Computed values

- AuCu3 in Pmmm: DFT (PBEsol) near-Fermi-level density of states (DOS, window half-width ≈ 0.4 eV) 0.297 states/eV per atom
- CdZn4SSe4 in I-4m2, (100) surface, 6.0 Å film: PET-MAD-S 1.6 (machine-learned potential) specific surface energy 0.47 J m-2